RhTe2 in Pa-3 by DFT (PBEsol) → magnetic moment 0.00 μB/atom
Zn8Ga15WO32 in R-3m by DFT (PBEsol) → volume 10.5 Å³/atom
ZrTi2Ga5 in P4/mbm by r²SCAN+rVV10 → shear modulus 78 GPa, Young's modulus 193 GPa
KGe3AsP2 in Pmc21 by r²SCAN+rVV10 → formation energy -0.24 eV/atom
Bi3AlO6 in Cmc21 by HSE06 with spin-orbit coupling where it matters, at 300 K → density-of-states mass of the electrons in HSE06 1.65 mₑ
In5As3S3 in Pmm2 by hybrid DFT (HSE06) → theoretical band gap 0.97 eV
MgBeTe2 in I-42d by r²SCAN with spin-orbit coupling → split-off energy of the valence edge in r2SCAN 0.872 eV, spin splitting at the valence edge in r2SCAN 0.000 meV, linear coefficient of the valence edge's spin splitting in r2SCAN 0.00 eV Å, share of Rashba's pattern in the valence edge's spins in r2SCAN 0.00 %, spin splitting at the conduction edge in r2SCAN 0.000 meV
(0 0 1) Ag3BiSe4 surface in I-42m by r²SCAN+rVV10 → work function 5.58 eV